First-principles data

## ilmenite-type sodium bismuthate, (11-20) face, slab thickness = 8.4 Å
r2SCAN+rVV10 results
specific surface energy: 1.16 J/m^2

## PdNi (R-3m), (10-11) face, slab thickness = 4.6 Å
PBE results
specific surface energy: 1.58 J/m^2

## RhCo (P-6m2), (11-20) surface, 7.9 Å film
PBEsol results
specific surface energy: 2.76 J/m^2

## NbW3Ti2C6 (C2/m), (010) face, slab thickness = 13.8 Å
PBEsol results
specific surface energy: 3.22 J/m^2

## LiMoC2 (R-3m), (11-20) face, slab thickness = 4.6 Å
PET-OMat-S (machine-learned potential) results
specific surface energy: 1.46 J/m^2

## CdIn3 (P63/mmc), (0001) face, slab thickness = 5.4 Å
PET-OMat-S (machine-learned potential) results
specific surface energy: 0.31 J/m^2

## C3Si (R3m), (11-20) face, slab thickness = 4.3 Å
Tersoff (force field) results
specific surface energy: 1.30 J/m^2

## Mn2Ru3 (Immm), (001) surface, 13.3 Å film
PBE results
remark: not the ground state
specific surface energy: 2.72 J/m^2

## CsCl-type LiAg (Pm-3m), (110) face, slab thickness = 6.7 Å
PBE results
specific surface energy: 0.62 J/m^2

## rock-salt SnSe (Fm-3m), (001) surface, 9.0 Å film
BLYP results
remark: doubtful: it includes the strain energy of another functional's geometry
specific surface energy: 0.10 J/m^2

## CoNiB2 (Amm2), (010) face, slab thickness = 7.3 Å
PBE results
specific surface energy: 2.74 J/m^2

## ZrO2 (P42/nmc), (100) surface, 9.0 Å film
RPBE results
remark: doubtful: it includes the strain energy of another functional's geometry
specific surface energy: 1.32 J/m^2
measured: ZrO2 (tetragonal, P42/nmc): mean surface energy 0.9 J/m² (powder, nanostructure, surface enthalpy, nanocrystalline, area from XRD crystallite size, oxide melt solution calorimetry)